First-principles data

monoclinic NbMoSe4 (niobium molybdenum selenide) (No. 8), two-dimensional (2D) nanosheet, 2-layer slab
functional: PBE+D3(BJ)
vacuum work function: 5.52 eV

orthorhombic titanium monosilicide(100) surface (No. 65), 10.9 Å slab
functional: PBEsol
vacuum work function: 3.90 eV

hexagonal Mg10CdPb intermetallic (No. 189), (10-10) surface plane, 4.8 Å slab
functional: PBEsol
vacuum work function: 3.63 eV

orthorhombic TiTa intermetallic (No. 65), (010) surface plane, 4.6 Å slab
functional: vdW-DF-cx
vacuum work function: 4.55 eV

rhombohedral MnCoS2 (manganese cobalt sulfide) (No. 166), (11-20) surface plane, 6.8 Å slab
functional: PBEsol
remark: doubtful
vacuum work function: 4.67 eV

Pd2Au3 intermetallic, (100)-oriented film, ~8 Å thick ({211} of the parent cubic lattice), outermost Pd replaced by Pt
functional: PBE
vacuum work function: 5.49 eV

HfPtSi2 (Pmn21), (010) surface, 17.1 Å film
functional: PBEsol
vacuum work function: 3.80 eV

monoclinic ordered W0.5Mo0.5Si2(100) surface (No. 12), 3.9 Å slab
functional: RPBE
vacuum work function: 4.33 eV

HfZrSe2Te2 (P2/m), sheet, 1 layer
functional: LDA
vacuum work function: 5.19 eV

orthorhombic ordered Zr0.5Ti0.5Si(100) surface (No. 31), 7.5 Å slab
functional: WC
vacuum work function: 3.53 eV

orthorhombic indium(II) sulfide(010) surface (No. 58), 16.0 Å slab
functional: r2SCAN
vacuum work function: 4.58 eV

rhombohedral dimolybdenum nitride(11-20) surface (No. 166), 5.8 Å slab
functional: PBEsol
vacuum work function: 4.13 eV
experiment: Mo2N (phase not stated): work function 5.33 eV

hexagonal Co3Si (cobalt silicide) (No. 194), (0001) surface plane, 7.8 Å slab
functional: PBE
vacuum work function: 4.77 eV

hexagonal Rh3Al intermetallic (No. 194), (0001) surface plane, 6.5 Å slab
functional: r2SCAN
vacuum work function: 4.81 eV

hexagonal NiFe intermetallic (No. 187), (11-20) surface plane, 6.2 Å slab
functional: PBEsol
vacuum work function: 4.37 eV

rhombohedral TiTaC2 (titanium tantalum carbide) (No. 166), (11-20) surface plane, 6.2 Å slab
functional: PBEsol
vacuum work function: 4.12 eV

rhombohedral bismuth iron oxide(11-20) surface (No. 161), 8.2 Å slab
functional: PBEsol
remark: not the ground state
vacuum work function: 4.71 eV
experiment: BiFeO3 (R3c): work function 4.8 eV

rhombohedral silver chromium disulfide(11-20) surface (No. 160), 5.2 Å slab
functional: PBEsol
vacuum work function: 4.99 eV

orthorhombic Ta2WCN2(010) surface (No. 38), 17.5 Å slab
functional: r2SCAN
vacuum work function: 4.28 eV

monoclinic ordered Sc0.6In0.4N(100) surface (No. 12), 18.4 Å slab
functional: LDA
vacuum work function: 5.41 eV

trigonal HfZr2CN2(10-10) surface (No. 164), 5.6 Å slab
functional: r2SCAN
vacuum work function: 3.54 eV

monoclinic ordered W0.4Mo0.6(100) surface (No. 12), 12.8 Å slab
functional: PBEsol
vacuum work function: 4.21 eV

monoclinic SnNb2S6 (tin niobium sulfide) (No. 12), two-dimensional (2D) nanosheet, layer number N = 1
functional: LDA
vacuum work function: 5.87 eV

YMnAl intermetallic, (100)-oriented film, around 10 Å in thickness, indices relative to the ordered structure's axes, outermost Al exchanged for As
functional: r2SCAN
remark: doubtful
vacuum work function: 3.26 eV